Calculated properties

HSE06 + spin-orbit coupling predicts that hole carriers in triclinic tin(IV) pyrophosphate (SnP2O7) (P-1) (remark: The holes are so heavy that they may hop rather than move in bands, which the calculation assumes) has a thermoelectric power at room temperature and a carrier density of 1e+18 cm⁻³ of 718 μV/K, a thermoelectric power at room temperature and a carrier density of 1e+19 cm⁻³ of 520 μV/K, a thermoelectric power at room temperature and a carrier density of 1e+20 cm⁻³ of 325 μV/K and a thermoelectric power at room temperature and a carrier density of 1e+21 cm⁻³ of 149 μV/K.
r2SCAN + spin-orbit coupling gives holes in YbAuBi (P63mc) (remark: The undoped crystal's own electrons and holes change the coefficient by 10 μV/K or more up to 10²¹ per cm³ at 300 K, up to 10²¹ at 600 K and up to 10²¹ at 900 K, and the second set's often at heavier doping and lower temperature too. Those values, of which some even have their sign reversed, hang on the overlap, and on giving electrons and holes the same relaxation time. r2SCAN can close a real gap) a thermoelectric power at room temperature and a carrier density of 1e+18 cm⁻³ of -87 μV/K, a thermoelectric power at room temperature and a carrier density of 1e+19 cm⁻³ of -87 μV/K, a thermoelectric power at room temperature and a carrier density of 1e+20 cm⁻³ of -88 μV/K and a thermoelectric power at room temperature and a carrier density of 1e+21 cm⁻³ of -72 μV/K.
r2SCAN + spin-orbit coupling gives n-type conduction in trigonal MgZn2P2 (P-3m1) (remark: The undoped crystal's own electrons and holes change the coefficient by 10 μV/K or more up to 10¹⁸ per cm³ at 900 K, and the second set's often at heavier doping and lower temperature too. Those values hang on the gap, and on giving electrons and holes the same relaxation time. r2SCAN usually makes a gap too narrow. HSE06 gives these bands a gap of 1.22 eV) a thermoelectric power at room temperature and a carrier density of 1e+18 cm⁻³ of -473 μV/K, a thermoelectric power at room temperature and a carrier density of 1e+19 cm⁻³ of -279 μV/K, a thermoelectric power at room temperature and a carrier density of 1e+20 cm⁻³ of -114 μV/K and a thermoelectric power at room temperature and a carrier density of 1e+21 cm⁻³ of -40 μV/K.
r2SCAN + spin-orbit coupling gives n-type conduction in tetragonal Be2SnGeP4 (I-4) a thermoelectric power at room temperature and a carrier density of 1e+18 cm⁻³ of -442 μV/K, a thermoelectric power at room temperature and a carrier density of 1e+19 cm⁻³ of -250 μV/K, a thermoelectric power at room temperature and a carrier density of 1e+20 cm⁻³ of -102 μV/K and a thermoelectric power at room temperature and a carrier density of 1e+21 cm⁻³ of -43 μV/K.
HSE06 + spin-orbit coupling gives hole carriers in tetragonal In2GeSe (I-42d) a thermoelectric power at room temperature and a carrier density of 1e+18 cm⁻³ of 532 μV/K, a thermoelectric power at room temperature and a carrier density of 1e+19 cm⁻³ of 339 μV/K, a thermoelectric power at room temperature and a carrier density of 1e+20 cm⁻³ of 174 μV/K and a thermoelectric power at room temperature and a carrier density of 1e+21 cm⁻³ of 60 μV/K.
HSE06 + spin-orbit coupling gives holes in Cd2GeP4 (Pnma) a thermoelectric power at room temperature and a carrier density of 1e+18 cm⁻³ of 484 μV/K, a thermoelectric power at room temperature and a carrier density of 1e+19 cm⁻³ of 292 μV/K, a thermoelectric power at room temperature and a carrier density of 1e+20 cm⁻³ of 127 μV/K and a thermoelectric power at room temperature and a carrier density of 1e+21 cm⁻³ of 40 μV/K.
HSE06 + spin-orbit coupling predicts that n-type conduction in triclinic BaAl2GeS6 (P1) has a thermoelectric power at room temperature and a carrier density of 1e+18 cm⁻³ of -618 μV/K, a thermoelectric power at room temperature and a carrier density of 1e+19 cm⁻³ of -422 μV/K, a thermoelectric power at room temperature and a carrier density of 1e+20 cm⁻³ of -237 μV/K and a thermoelectric power at room temperature and a carrier density of 1e+21 cm⁻³ of -78 μV/K.
HSE06 + spin-orbit coupling gives hole carriers in monoclinic Cu2SiS3 (Cc) a thermoelectric power at room temperature and a carrier density of 1e+18 cm⁻³ of 491 μV/K, a thermoelectric power at room temperature and a carrier density of 1e+19 cm⁻³ of 296 μV/K, a thermoelectric power at room temperature and a carrier density of 1e+20 cm⁻³ of 126 μV/K and a thermoelectric power at room temperature and a carrier density of 1e+21 cm⁻³ of 58 μV/K.
r2SCAN + spin-orbit coupling predicts that n-type conduction in monoclinic Cu2HgSiTe2Se2 (C2) (remark: The undoped crystal's own electrons and holes change the coefficient by 10 μV/K or more up to 10¹⁸ per cm³ at 600 K and up to 10¹⁹ at 900 K, and the second set's often at heavier doping and lower temperature too. Those values hang on the gap, and on giving electrons and holes the same relaxation time. r2SCAN usually makes a gap too narrow. HSE06 gives these bands a gap of 0.76 eV) has a thermoelectric power at room temperature and a carrier density of 1e+18 cm⁻³ of -184 μV/K, a thermoelectric power at room temperature and a carrier density of 1e+19 cm⁻³ of -119 μV/K and a thermoelectric power at room temperature and a carrier density of 1e+20 cm⁻³ of -56 μV/K.
r2SCAN + spin-orbit coupling gives hole carriers in cubic tribarium silicate (Ba3SiO5) (P-43m) a thermoelectric power at room temperature and a carrier density of 1e+18 cm⁻³ of 768 μV/K, a thermoelectric power at room temperature and a carrier density of 1e+19 cm⁻³ of 570 μV/K, a thermoelectric power at room temperature and a carrier density of 1e+20 cm⁻³ of 372 μV/K and a thermoelectric power at room temperature and a carrier density of 1e+21 cm⁻³ of 181 μV/K.
r2SCAN + spin-orbit coupling gives n-type conduction in orthorhombic perovskite scandium aluminate a thermoelectric power at room temperature and a carrier density of 1e+18 cm⁻³ of -728 μV/K, a thermoelectric power at room temperature and a carrier density of 1e+19 cm⁻³ of -530 μV/K, a thermoelectric power at room temperature and a carrier density of 1e+20 cm⁻³ of -332 μV/K and a thermoelectric power at room temperature and a carrier density of 1e+21 cm⁻³ of -138 μV/K.
r2SCAN + spin-orbit coupling gives hole carriers in orthorhombic InNbB2O6 (Pmn2_1) a thermoelectric power at room temperature and a carrier density of 1e+18 cm⁻³ of 586 μV/K, a thermoelectric power at room temperature and a carrier density of 1e+19 cm⁻³ of 389 μV/K, a thermoelectric power at room temperature and a carrier density of 1e+20 cm⁻³ of 202 μV/K and a thermoelectric power at room temperature and a carrier density of 1e+21 cm⁻³ of 69 μV/K.